Simulation summary

- homobilayer of antiparallel GaSe-type AlS in the AbbA BaaB configuration, anion positions in capital letters, lowest atomic plane first: optB86b-vdW (remark: not checked against measurements) interlayer spacing between the facing atomic planes 3.199 Å, interlayer shear mode of rigid layers 19.6 cm-1, interlayer breathing mode of rigid layers 41.3 cm-1
- antiparallel bilayer of GaSe-type AlTe in AbbA CbbC stacking, anion positions in capital letters, lowest atomic plane first: r²SCAN+rVV10 interlayer spacing between the facing atomic planes 3.607 Å, interlayer shear mode of rigid layers 12.4 cm-1, interlayer breathing mode of rigid layers 22.1 cm-1